Calculated properties

When Ba6Sr2Pt [Fm-3m] is calculated with DFT (r2SCAN), the shortest Ba–Pt distance is 3.12 Å and the shortest Ba–Sr distance is 4.53 Å.